* CH3C(O)CHC(CH2)O* → CH3C(CH)O* + CH2CO* on Cu(111): rev-vdW-DF2 C–C distance at the transition state (breaking bond) 2.54 Å, ν‡ (magnitude of the imaginary frequency, fixed slab) 152 cm-1, Bader charge on the adsorbate in the transition state (net) -0.78 e, zero-point energy contribution to the forward activation barrier -0.09 eV
* rhombohedral antimony(III) telluride, H substitutional on Te, Wyckoff 6c, CN = 3 (Sb), d_avg = 3.00 Å: r2SCAN+rVV10 shortest H–Sb separation, defect charge +1 1.79 Å, hydrogen displacement from the lattice site in the +1 charge state 1.19 Å, shortest H–Sb separation, defect charge -1 1.74 Å, hydrogen displacement from the lattice site in the -1 charge state 1.38 Å